First-principles data

formula  space group  system  method  remark  result
MoOS  #216  applied [001]–[110] shear of +3.6%  PET-OMat-S (machine-learned potential)  -  min. optical phonon freq. at Γ (imag. as negative) 295.8 cm⁻¹
IrCuAl4  #123  -  PBEsol  -  DOS near E_F (about ±0.2 eV) 0.420 states/eV per atom
TiWNi2  #123  -  PBEsol  -  theoretical density 11.26 g cm⁻³; avg. NN distance r_NN 2.627 Å; lattice parameter along the a axis 2.636 Å; lattice constant c 7.412 Å; average of the 13 shortest interatomic distances from the Ni site 2.713 Å
NbOCl3  #113  +2.4% uniaxial strain parallel to [100]  r2SCAN+D3(BJ)  doubtful: the differences between the cells may be largely numerical noise or rounding  effective mass of electrons 6.25 m_e